Computed values

At the r2SCAN+D3(BJ) level, niobium disulfide (space group #166) (+4.5% uniaxial strain along [1-100]) shows a cell volume per atom of 20.4 Å^3/atom.